First-principles data

HfZr2VN2 (space group Amm2)
functional: SevenNet-l3i5 (machine-learned potential)
remark: without LO-TO splitting
highest zone-center phonon: 590 cm-1

B2NSb (space group P-6m2)
functional: rev-vdW-DF2
formation energy: 1.59 eV/atom

BiTl2SbTe4 (space group C2/m), +1.5% uniaxial strain along [100]
functional: revTPSS
calculated band gap: 0.38 eV

NbVO4 (space group P-4m2), at 4 GPa
functional: PBE
magnetic moment: 0.33 μB/atom

AlAgPtRu2 (space group I4mm), +3% uniaxial strain along [110]
functional: PBEsol
lattice constant a: 2.916 Å
lattice constant c: 16.99 Å
density: 12.23 g/cm³
mean distance to the nearest neighbour: 2.594 Å
shortest distance from Pt to its first shell of neighbours: 2.684 Å
longest distance from Pt to its first shell of neighbours: 2.916 Å

Ca2TiZrO6 (space group P4/mmm), at 2 GPa
functional: r2SCAN
electron effective mass: 0.63 m_e

Ga2W3Hf3 (space group R32), +1% biaxial strain in the (0001) plane
functional: AM05
density of states within about 0.2 eV of the Fermi level: 1.010 states/eV per atom

ordered GaAs0.75P0.25 (space group Pmm2)
functional: r2SCAN
density: 5.026 g/cm³
mean distance to the nearest neighbour: 2.409 Å
lattice constant a: 3.966 Å
lattice constant b: 7.936 Å
lattice constant c: 5.612 Å
mean distance from the P site to its 4 nearest neighbours: 2.380 Å

Ni2CdGeO5 (space group P4/nmm)
functional: PBE+U
largest spin moment on one atom: 1.790 μB

NiCoHfSi2 (space group I-4m2), -0.5% uniaxial strain along [110]
functional: PET-OMat-S (machine-learned potential)
energy relative to the unstrained cell: 0.209 meV/atom
uniaxial stress, positive in tension: -1.072 GPa

MoSiC2 (space group P63mc), +1% biaxial strain in the (0001) plane
functional: PBEsol
strain normal to the (0001) plane: -0.547 %

MoHfN2 (space group P-6m2), -3% uniaxial strain along [1-100]
functional: MACE-MPA-0 (machine-learned potential)
volume: 10.9 Å³/atom